Simulation summary

wurtzite ZnO co-doped with Na (16.7% of cation sites) and Y (16.7% of cation sites), stress-free, one quasi-random Zn32Na8Y8O48 cell
functional: r2SCAN+rVV10
effective coordination number of zinc: 3.9
average first-shell bond length of Zn: 1.976 angstrom
effective coordination number of sodium: 4.0
average first-shell bond length of Na: 2.236 angstrom
effective coordination number of yttrium: 4.5
average first-shell bond length of Y: 2.188 angstrom